According to HSE06+D3, trigonal sodium sulfite (P3̄, #147) has a formation energy of -1.82 eV per atom. Experimentally, it has a formation enthalpy of -1090 kJ/mol (trigonal, 298 K).
According to r2SCAN+rVV10, orthorhombic Zr(CN₂)₂ (Pbcn, #60) has a ρ of 2.74 g/cm^3, a signed distance to the hull of all other phases (positive above) of 76 meV per atom and a cohesive energy (E_coh) of 6.40 eV per atom.